Calculated properties

rev-vdW-DF2 predicts that SiCl3N(CH3)2 adsorbed on Si-terminated HfSi(210) (axes b < c < a) has a shortest N–Hf bond length between adsorbate and surface of 2.60 angstrom, a shortest Cl–Hf bond length between adsorbate and surface of 3.14 angstrom, a C–N bond distance in the adsorbate of 1.50 angstrom, a N–Si bond distance in the adsorbate of 1.78 angstrom and a longest silicon-chlorine bond length in the adsorbate of 2.06 angstrom.